Calculated properties

Bi on Te's site in alpha-TeO2 in P41212 was studied in r²SCAN, where its dNN(Bi–O) at q = +1 equals 2.16 Å, its Bi displacement from the ideal lattice site, charge state +1 equals 0.47 Å, its dNN(Bi–O) at q = -1 equals 2.14 Å and its Bi displacement from the ideal lattice site, charge state -1 equals 0.25 Å.